First-principles data

| Formula | Functional | Remark | Work of separation [J/m²] |
|---|---|---|---|
| Ni2Si (100) on Y2SiO5 (20-1) | r2SCAN+rVV10 | this method failed a lab check: work of separation | 1.16 |